Relaxed structures from a DFT study of interstitial Ag at the Te core of the Frank partial of interstitial type in CdTe (F-43m)

They can include metastable forms and reference structures, such as a clean host or a free molecule. Learned potentials proposed many of the starting structures, and made any amorphous part.

The defect in the dipole's cell (AgCd312Te312, charge +1), relaxed in r2SCAN:
625
Lattice="24.1519 -24.6526 0.0031 23.9229 24.6526 -0.1369 0 0 18.5481" pbc="T T T"
Cd 41.632 2.275 -0.069
Te 25.327 3.297 -0.05
Te 33.552 3.311 -0.068
Cd 28.051 4.218 -0.053
Cd 35.854 5.062 -0.066
Te 19.866 7.126 -0.057
Te 28.05 7.076 -0.085
Cd 22.598 8 -0.069
Cd 30.727 8.094 -0.109
Te 22.667 10.849 -0.092
Cd 25.363 11.773 -0.105
Cd 17.405 12.173 -0.072
Cd 27.904 -18.441 -0.015
Te 27.916 -15.625 -0.023
Cd 30.608 -14.786 -0.022
Cd 22.632 -14.667 -0.022
Te 14.672 -12.498 0.004
Te 30.629 -11.972 -0.03
Te 22.634 -11.833 -0.027
Cd 33.397 -11.368 -0.043
Cd 25.304 -10.865 -0.029
Te 33.356 -8.517 -0.038
Cd 12.035 -8.156 -0.012
Te 25.342 -8.025 -0.034
Cd 36.132 -7.963 -0.02
Cd 19.929 -7.171 -0.03
Cd 28.048 -7.131 -0.033
Te 12.234 -5.318 -0.015
Te 36.079 -5.087 0.023
Te 19.96 -4.308 -0.04
Te 28.108 -4.28 -0.032
Cd 30.85 -3.446 -0.027
Cd 22.642 -3.324 -0.038
Te 30.867 -0.559 0.005
Te 22.631 -0.465 -0.047
Cd 17.041 0.259 -0.02
Cd 33.59 0.344 -0.013
Cd 25.355 0.444 -0.032
Te 17.069 3.295 -0.036
Cd 19.802 4.248 -0.044
Te 9.004 5.112 -0.01
Te 11.847 8.547 -0.004
Cd 14.688 8.753 -0.035
Te 14.627 11.616 -0.038
Cd 11.689 5.801 0.19
Cd 37.714 1.992 1.04
Cd 40.477 -1.378 2.027
Cd 13.285 -0.224 2.026
Te 43.096 -2.351 2.126
Te 7.781 1.471 2.065
Te 40.224 -5.819 2.187
Cd 42.972 -5.157 2.175
Cd 10.727 -4.668 2.232
Te 16.018 -4.656 2.236
Te 10.723 -1.764 2.248
Cd 7.882 -1.308 2.25
Te 40.3 1.404 2.224
Cd 5.12 2.403 2.242
Cd 45.513 2.387 2.168
Cd 32.148 4.271 2.246
Te 37.39 4.515 2.23
Cd 39.942 5.779 2.153
Te 23.973 7.068 2.246
Te 32.11 7.177 2.21
Cd 26.68 8.004 2.234
Cd 34.561 8.686 2.16
Te 26.726 10.854 2.213
Te 18.626 11.047 2.247
Te 34.69 11.539 2.18
Cd 21.36 11.842 2.229
Cd 29.393 11.87 2.198
Te 21.393 14.679 2.205
Te 29.438 14.728 2.186
Cd 24.083 15.58 2.195
Cd 32.016 15.938 2.176
Cd 16.076 16.02 2.221
Te 24.087 18.413 2.177
Cd 26.736 19.394 2.183
Cd 24.098 23.229 2.162
Te 24.231 -23.253 2.341
Te 21.381 -19.45 2.305
Te 29.196 -19.436 2.293
Cd 24.002 -18.433 2.306
Te 15.999 -16.054 2.309
Te 31.909 -15.778 2.293
Te 23.961 -15.607 2.3
Cd 18.595 -14.89 2.296
Cd 26.62 -14.651 2.301
Te 34.682 -12.376 2.303
Te 18.641 -12.053 2.29
Te 26.633 -11.822 2.292
Cd 13.278 -11.72 2.326
Cd 29.336 -10.96 2.292
Cd 21.262 -10.934 2.289
Te 37.42 -9.066 2.294
Te 13.409 -8.867 2.343
Te 21.309 -8.085 2.282
Te 29.367 -8.124 2.287
Cd 15.943 -7.519 2.277
Cd 32.116 -7.376 2.277
Cd 23.983 -7.095 2.283
Te 8.158 -5.874 2.305
Te 32.146 -4.509 2.293
Te 24.031 -4.245 2.276
Cd 18.588 -3.394 2.288
Cd 26.742 -3.334 2.286
Te 2.812 -2.422 2.325
Te 34.908 -0.886 2.345
Te 18.541 -0.509 2.284
Te 26.762 -0.479 2.284
Cd 29.488 0.42 2.319
Cd 21.244 0.464 2.27
Te 21.193 3.326 2.281
Te 29.452 3.286 2.266
Cd 23.933 4.216 2.271
Cd 15.982 4.535 2.279
Cd 7.709 6.075 2.304
Te 15.801 7.453 2.284
Cd 18.58 8.192 2.261
Cd 13.335 12.727 2.28
Cd 34.927 -3.826 2.357
Te 11.583 2.1 2.433
Te 13.012 4.501 2.388
Cd 10.514 9.455 2.35
Cd 37.069 0.026 4.024
Cd 9.134 2.398 4.314
Te 39.037 -2.057 4.356
Te 14.589 -0.891 4.448
Cd 38.905 -4.843 4.508
Cd 14.682 -3.777 4.548
Cd 44.366 -1.423 4.454
Te 44.258 1.384 4.469
Te 41.373 5.083 4.48
Te 35.961 7.916 4.475
Cd 30.731 8.099 4.529
Cd 38.483 9.287 4.491
Te 22.679 10.858 4.547
Te 30.766 10.977 4.518
Cd 25.374 11.786 4.532
Cd 33.296 12.324 4.498
Te 25.414 14.629 4.514
Te 17.366 14.988 4.539
Cd 28.075 15.617 4.505
Cd 20.11 15.694 4.522
Te 20.111 18.511 4.493
Te 28.082 18.461 4.496
Cd 22.79 19.4 4.492
Te 22.841 22.228 4.472
Cd 25.534 -22.252 4.638
Te 25.3 -19.429 4.615
Cd 20.061 -18.518 4.622
Cd 27.934 -18.458 4.62
Te 19.993 -15.704 4.616
Te 27.924 -15.64 4.616
Cd 30.616 -14.802 4.621
Cd 22.626 -14.66 4.614
Te 14.687 -12.517 4.625
Te 30.627 -11.983 4.609
Te 22.629 -11.828 4.611
Cd 33.379 -11.321 4.612
Cd 17.246 -11.231 4.607
Cd 25.3 -10.86 4.608
Te 9.498 -9.473 4.636
Te 33.352 -8.484 4.606
Te 17.339 -8.378 4.585
Te 25.341 -8.021 4.605
Cd 36.135 -7.957 4.62
Cd 19.939 -7.184 4.601
Cd 28.048 -7.127 4.605
Cd 6.765 -5.107 4.633
Te 19.983 -4.321 4.591
Te 28.106 -4.277 4.607
Cd 30.849 -3.447 4.613
Cd 22.661 -3.322 4.595
Te 6.77 -2.271 4.637
Cd 4.074 -1.398 4.623
Te 30.865 -0.559 4.644
Te 22.658 -0.465 4.578
Cd 33.591 0.342 4.623
Cd 25.378 0.447 4.603
Cd 17.164 0.455 4.6
Te 4.042 1.423 4.646
Cd 41.607 2.283 4.56
Te 25.34 3.301 4.587
Te 33.549 3.309 4.57
Cd 28.061 4.223 4.584
Cd 19.799 4.267 4.605
Cd 35.852 5.055 4.57
Te 9.069 5.16 4.594
Te 19.88 7.14 4.576
Te 28.055 7.081 4.553
Cd 22.61 8.01 4.563
Te 11.848 8.374 4.631
Cd 14.661 8.742 4.623
Te 14.608 11.602 4.594
Cd 17.388 12.16 4.566
Cd 12.005 -8.076 4.651
Te 12.111 -5.17 4.677
Te 36.081 -5.081 4.66
Te 17.046 3.381 4.653
Cd 11.113 -1.86 4.909
Cd 11.87 5.573 4.873
Cd 37.71 1.99 5.706
Cd 40.475 -1.378 6.671
Ag 13.126 -0.899 6.713
Te 40.223 -5.823 6.825
Cd 42.972 -5.161 6.816
Te 43.092 -2.355 6.771
Cd 45.508 2.388 6.771
Cd 39.946 5.784 6.796
Te 32.109 7.175 6.848
Cd 34.561 8.682 6.796
Te 34.687 11.535 6.815
Cd 29.392 11.869 6.837
Te 21.4 14.688 6.841
Te 29.432 14.726 6.829
Cd 24.09 15.587 6.832
Cd 32.014 15.916 6.825
Te 24.093 18.419 6.81
Cd 26.742 19.398 6.81
Cd 24.111 23.215 6.782
Te 24.223 -23.267 6.91
Te 21.384 -19.449 6.934
Cd 24.006 -18.435 6.924
Te 15.996 -16.049 6.949
Te 31.932 -15.802 6.92
Te 23.958 -15.609 6.929
Cd 18.594 -14.886 6.934
Cd 26.615 -14.65 6.927
Te 34.683 -12.378 6.922
Te 18.637 -12.049 6.93
Te 26.631 -11.822 6.926
Cd 13.281 -11.74 6.932
Cd 29.335 -10.959 6.925
Cd 21.259 -10.931 6.93
Te 37.419 -9.07 6.931
Te 13.423 -8.888 6.938
Te 21.304 -8.082 6.926
Te 29.364 -8.124 6.925
Cd 15.961 -7.546 6.904
Cd 32.112 -7.376 6.933
Cd 23.979 -7.092 6.923
Te 16.041 -4.684 6.858
Te 32.142 -4.51 6.936
Te 24.028 -4.242 6.921
Cd 18.602 -3.397 6.902
Cd 26.74 -3.332 6.927
Te 2.831 -2.418 6.936
Te 18.591 -0.509 6.878
Te 26.758 -0.477 6.932
Cd 21.286 0.467 6.895
Te 40.307 1.404 6.867
Te 8.193 1.559 6.883
Cd 5.452 2.38 6.911
Te 21.213 3.328 6.909
Te 29.45 3.286 6.907
Te 12.865 3.951 6.905
Cd 23.948 4.224 6.905
Cd 32.147 4.269 6.885
Te 37.391 4.523 6.869
Cd 15.614 4.572 6.917
Te 5.066 5.184 6.925
Cd 7.721 6.039 6.919
Te 23.973 7.074 6.885
Te 15.842 7.482 6.912
Cd 26.68 8.006 6.871
Cd 18.598 8.205 6.896
Cd 10.54 9.456 6.92
Te 26.725 10.856 6.853
Te 18.638 11.061 6.881
Cd 21.368 11.853 6.864
Cd 13.337 12.721 6.92
Cd 16.075 16.016 6.857
Te 8.151 -5.896 6.961
Cd 34.924 -3.832 6.996
Cd 7.945 -1.231 6.955
Te 34.898 -0.893 6.984
Cd 29.486 0.42 6.959
Cd 10.694 -4.669 7.114
Te 10.674 -1.825 7.597
Cd 37.062 0.024 8.651
Te 14.764 -0.992 8.932
Cd 11.852 5.623 8.888
Te 39.027 -2.062 8.993
Cd 38.9 -4.85 9.144
Cd 44.382 -1.423 9.087
Te 3.987 1.423 9.146
Te 44.285 1.385 9.094
Te 41.383 5.078 9.114
Te 35.961 7.92 9.114
Cd 38.478 9.306 9.128
Cd 33.293 12.307 9.141
Te 20.118 18.513 9.13
Te 28.061 18.455 9.135
Cd 22.798 19.405 9.13
Te 22.861 22.233 9.106
Cd 25.488 -22.244 9.198
Te 25.289 -19.422 9.241
Cd 27.923 -18.454 9.231
Te 27.926 -15.637 9.237
Cd 30.619 -14.8 9.222
Cd 22.628 -14.666 9.248
Te 30.629 -11.982 9.24
Te 22.629 -11.833 9.247
Cd 17.237 -11.232 9.247
Cd 25.3 -10.863 9.245
Te 33.353 -8.516 9.247
Te 17.331 -8.378 9.233
Te 25.338 -8.024 9.242
Cd 19.928 -7.173 9.242
Cd 28.045 -7.13 9.244
Te 19.964 -4.307 9.233
Te 28.106 -4.279 9.246
Cd 14.719 -3.846 9.212
Cd 22.648 -3.318 9.236
Te 6.715 -2.283 9.25
Te 22.634 -0.46 9.239
Cd 17.237 0.438 9.206
Cd 25.359 0.445 9.248
Cd 41.631 2.278 9.195
Te 25.331 3.299 9.23
Te 33.551 3.309 9.208
Te 17.053 3.366 9.171
Cd 28.054 4.219 9.225
Cd 19.797 4.269 9.213
Cd 35.852 5.059 9.209
Te 19.879 7.141 9.217
Te 28.051 7.077 9.191
Cd 22.608 8.01 9.205
Cd 30.728 8.092 9.168
Te 11.857 8.401 9.211
Cd 14.675 8.739 9.211
Te 22.674 10.858 9.186
Te 30.762 10.969 9.156
Te 14.615 11.602 9.235
Cd 25.37 11.783 9.172
Cd 17.392 12.162 9.197
Te 25.408 14.626 9.154
Te 17.369 14.99 9.177
Cd 28.068 15.614 9.152
Cd 20.113 15.696 9.16
Cd 20.069 -18.517 9.255
Te 19.993 -15.703 9.253
Te 14.669 -12.499 9.263
Cd 33.393 -11.365 9.259
Te 9.497 -9.499 9.28
Cd 12.049 -8.208 9.298
Cd 36.129 -7.966 9.256
Te 12.245 -5.366 9.333
Cd 6.739 -5.113 9.275
Te 36.075 -5.09 9.299
Cd 30.847 -3.444 9.253
Cd 4.039 -1.393 9.27
Te 30.865 -0.558 9.284
Cd 33.591 0.342 9.265
Te 9.062 5.19 9.251
Cd 9.226 2.426 9.419
Cd 37.716 1.99 10.324
Te 11.848 1.981 10.899
Cd 40.473 -1.379 11.301
Cd 13.479 -0.512 11.294
Cd 42.966 -5.162 11.449
Te 43.091 -2.356 11.397
Cd 45.534 2.386 11.4
Te 12.987 4.488 11.361
Cd 39.946 5.782 11.422
Cd 34.561 8.674 11.438
Te 24.091 18.417 11.45
Cd 24.109 23.231 11.427
Te 24.254 -23.25 11.53
Te 40.219 -5.83 11.461
Te 16.045 -4.704 11.547
Te 7.697 1.442 11.538
Te 40.309 1.404 11.492
Cd 5.052 2.416 11.538
Te 21.177 3.326 11.546
Te 29.45 3.284 11.545
Cd 23.921 4.216 11.544
Cd 32.147 4.267 11.523
Cd 15.934 4.525 11.517
Te 37.393 4.517 11.504
Cd 7.691 6.103 11.548
Te 23.971 7.067 11.523
Te 32.108 7.172 11.487
Te 15.804 7.447 11.544
Cd 26.678 8.004 11.51
Cd 18.577 8.191 11.533
Te 26.728 10.855 11.489
Te 18.621 11.044 11.519
Te 34.687 11.524 11.459
Cd 21.355 11.842 11.503
Cd 29.394 11.877 11.474
Te 21.391 14.679 11.48
Te 29.449 14.735 11.463
Cd 24.082 15.583 11.472
Cd 16.066 16.008 11.494
Cd 32.025 15.961 11.459
Cd 26.74 19.402 11.455
Te 21.386 -19.451 11.571
Te 29.181 -19.426 11.559
Cd 24.008 -18.436 11.565
Te 15.997 -16.052 11.578
Te 31.913 -15.76 11.556
Te 23.962 -15.61 11.565
Cd 18.592 -14.883 11.57
Cd 26.622 -14.655 11.557
Te 34.688 -12.458 11.562
Te 18.633 -12.046 11.569
Cd 13.286 -11.762 11.605
Te 26.632 -11.826 11.561
Cd 29.336 -10.968 11.561
Cd 21.256 -10.932 11.563
Te 37.411 -9.085 11.568
Te 13.429 -8.918 11.634
Te 21.301 -8.083 11.559
Te 29.366 -8.13 11.56
Cd 15.955 -7.564 11.563
Cd 32.114 -7.378 11.56
Cd 23.976 -7.094 11.559
Te 8.19 -5.853 11.579
Cd 10.764 -4.606 11.609
Te 32.144 -4.512 11.571
Te 24.024 -4.244 11.555
Cd 34.926 -3.829 11.633
Cd 18.59 -3.393 11.558
Cd 26.736 -3.335 11.563
Te 2.828 -2.411 11.589
Te 10.803 -1.751 11.616
Cd 7.987 -1.339 11.568
Te 34.909 -0.889 11.623
Te 18.531 -0.504 11.568
Te 26.756 -0.48 11.567
Cd 29.482 0.419 11.597
Cd 21.239 0.463 11.56
Cd 10.552 9.35 11.576
Cd 13.325 12.709 11.553
Cd 37.065 0.027 13.308
Te 39.035 -2.06 13.63
Cd 44.365 -1.42 13.719
Te 44.279 1.389 13.713
Te 41.375 5.086 13.75
Te 22.841 22.231 13.732
Cd 38.904 -4.846 13.781
Te 14.524 -0.981 13.835
Cd 41.628 2.287 13.817
Te 33.551 3.305 13.846
Cd 35.858 5.045 13.848
Te 28.05 7.077 13.829
Te 35.964 7.906 13.753
Cd 22.597 7.999 13.839
Cd 30.727 8.096 13.804
Cd 38.488 9.271 13.771
Te 22.671 10.849 13.819
Te 30.763 10.973 13.792
Cd 25.367 11.779 13.806
Cd 17.36 12.136 13.835
Cd 33.291 12.324 13.773
Te 25.41 14.623 13.788
Te 17.351 14.967 13.813
Cd 28.071 15.614 13.78
Cd 20.094 15.684 13.795
Te 20.106 18.504 13.765
Te 28.08 18.455 13.765
Cd 22.784 19.401 13.761
Cd 25.422 -22.249 13.887
Te 25.282 -19.422 13.888
Cd 20.064 -18.516 13.887
Cd 27.916 -18.447 13.89
Te 19.994 -15.702 13.886
Te 27.917 -15.631 13.883
Cd 30.609 -14.802 13.883
Cd 22.629 -14.662 13.881
Te 14.695 -12.535 13.911
Te 30.631 -11.983 13.879
Te 22.627 -11.829 13.882
Cd 33.396 -11.362 13.863
Cd 17.244 -11.227 13.896
Cd 25.3 -10.865 13.879
Te 9.502 -9.48 13.909
Te 33.355 -8.516 13.873
Te 17.333 -8.375 13.894
Cd 12.016 -8.094 13.936
Te 25.338 -8.025 13.877
Cd 36.131 -7.967 13.892
Cd 19.931 -7.18 13.88
Cd 28.045 -7.132 13.877
Cd 6.768 -5.12 13.91
Te 36.079 -5.09 13.933
Te 19.971 -4.317 13.872
Te 28.104 -4.281 13.881
Cd 14.659 -3.827 13.851
Cd 30.845 -3.449 13.888
Cd 22.649 -3.323 13.876
Te 6.771 -2.294 13.909
Cd 4.096 -1.403 13.901
Te 30.862 -0.562 13.919
Te 22.638 -0.465 13.872
Cd 33.587 0.338 13.898
Cd 17.086 0.367 13.89
Cd 25.36 0.444 13.883
Te 3.909 1.413 13.893
Cd 8.827 2.28 13.944
Te 17.007 3.339 13.892
Te 25.328 3.297 13.86
Cd 19.773 4.247 13.868
Cd 28.051 4.22 13.858
Te 8.897 5.1 13.879
Cd 11.686 5.345 13.853
Te 19.863 7.124 13.851
Te 11.822 8.217 13.872
Cd 14.616 8.7 13.858
Te 14.582 11.559 13.869
Te 12.132 -5.248 13.978
Te 11.63 1.859 14.013
Cd 11.506 -1 14.228
Cd 37.732 1.982 14.992
Cd 40.481 -1.377 15.939
Te 43.1 -2.352 16.041
Cd 45.471 2.388 16.047
Cd 24.097 23.22 16.049
Te 40.224 -5.827 16.098
Cd 42.972 -5.159 16.087
Te 40.337 1.407 16.131
Te 37.397 4.518 16.147
Cd 39.952 5.779 16.072
Te 32.108 7.173 16.122
Cd 26.673 8.002 16.145
Cd 34.56 8.681 16.069
Cd 10.537 9.393 16.139
Te 26.723 10.852 16.125
Te 34.686 11.531 16.089
Cd 21.364 11.848 16.136
Cd 29.39 11.873 16.109
Te 21.392 14.683 16.113
Te 29.442 14.729 16.099
Cd 24.082 15.585 16.102
Cd 32.022 15.946 16.09
Cd 16.07 16.011 16.129
Te 24.083 18.417 16.08
Cd 26.736 19.39 16.076
Te 24.182 -23.263 16.196
Te 21.372 -19.448 16.208
Te 29.187 -19.418 16.219
Cd 23.993 -18.429 16.201
Te 16.001 -16.054 16.232
Te 31.913 -15.768 16.209
Te 23.956 -15.605 16.202
Cd 18.598 -14.889 16.209
Cd 26.615 -14.649 16.202
Te 34.687 -12.425 16.18
Te 18.64 -12.052 16.212
Cd 13.286 -11.756 16.216
Te 26.632 -11.821 16.198
Cd 29.336 -10.962 16.194
Cd 21.261 -10.932 16.205
Te 37.415 -9.081 16.205
Te 13.438 -8.912 16.223
Te 21.303 -8.083 16.201
Te 29.366 -8.126 16.195
Cd 15.946 -7.509 16.209
Cd 32.116 -7.386 16.193
Cd 23.979 -7.096 16.197
Te 8.184 -5.873 16.23
Te 16.004 -4.654 16.202
Te 32.143 -4.519 16.205
Te 24.025 -4.245 16.194
Cd 18.572 -3.404 16.181
Cd 26.737 -3.336 16.2
Te 2.81 -2.426 16.193
Cd 8.041 -1.371 16.244
Te 18.529 -0.519 16.188
Te 26.755 -0.48 16.203
Cd 29.483 0.419 16.232
Cd 21.229 0.452 16.182
Cd 5.098 2.425 16.236
Te 21.187 3.317 16.179
Te 29.447 3.285 16.179
Cd 23.927 4.214 16.177
Cd 32.145 4.268 16.158
Cd 15.906 4.577 16.246
Cd 7.707 6.092 16.221
Te 23.964 7.065 16.159
Te 15.824 7.489 16.186
Cd 18.601 8.209 16.171
Te 18.629 11.058 16.154
Cd 13.331 12.712 16.192
Cd 10.692 -4.485 16.306
Cd 34.923 -3.837 16.268
Te 34.896 -0.898 16.256
Te 7.713 1.429 16.321
Te 12.967 4.617 16.416
Te 10.756 -1.699 16.758
Te 12.032 2.03 16.877
Cd 37.062 0.02 17.919
Te 14.485 -0.845 18.18
Te 39.034 -2.058 18.263
Cd 38.903 -4.845 18.415
Cd 44.383 -1.42 18.361
Te 44.287 1.389 18.39
Cd 9.469 2.343 18.388
Te 41.382 5.075 18.395
Te 35.963 7.923 18.388
Cd 38.48 9.306 18.409
Te 30.763 10.971 18.427
Cd 33.291 12.316 18.409
Te 25.397 14.615 18.423
Cd 28.057 15.597 18.414
Cd 20.117 15.701 18.433
Te 28.038 18.435 18.406
Te 20.12 18.518 18.403
Cd 22.8 19.409 18.404
Te 22.862 22.237 18.382
Cd 25.363 -22.235 18.529
Te 25.269 -19.411 18.526
Cd 20.067 -18.52 18.535
Te 19.998 -15.706 18.528
Cd 17.237 -11.227 18.526
Te 9.499 -9.49 18.546
Te 17.332 -8.374 18.518
Cd 6.72 -5.152 18.526
Cd 14.646 -3.645 18.507
Te 6.657 -2.338 18.518
Cd 4.007 -1.415 18.531
Te 3.833 1.398 18.519
Te 17.373 14.998 18.451
